RPBE gives the (11-20) surface of hcp Pt (5.5 Å thick film) (remark: doubtful: it includes the strain energy of another functional's geometry) an E_surf of 1.85 J/m². Experiment gives Pt (Fm-3m) a mean surface energy of 2.28 J/m² (polycrystal).

PET-OMat-S (machine-learned potential) predicts that Sn3WO8 (Immm) has a G_VRH of 79.64 GPa, a Hill Young's modulus EH of 208.8 GPa, a highest Γ-point phonon frequency of the simulation cell of 721.7 1/cm, an isotropic Poisson ratio (VRH) of 0.311, a polycrystalline P-wave velocity of 6.283 km s⁻¹ and a polycrystalline shear wave velocity of 3.290 km s⁻¹.

r²SCAN+D3(BJ) gives the (001) surface of AgAu4 (Immm, orthorhombic) (22.1 Å thick film) (remark: doubtful: it includes the strain energy of another functional's geometry) an E_surf of 1.40 J/m².

DFT-LDA gives the (001) surface of CoFe4 (I4/mmm, tetragonal) (14.1 Å thick film) a net magnetization of 2.31 μB/atom.